Simulation summary

PtNi6Au (P4/mmm), -1.5% biaxial strain in the (001) plane by PBEsol => density of states within about 0.2 eV of the Fermi energy 1.587 states/eV per atom, spin polarization near the Fermi level -71.36 %, maximum local spin moment 0.595 Bohr magnetons, strain energy Es 4.896 meV/atom, direction-averaged in-plane stress σip (positive for tension) -4.270 GPa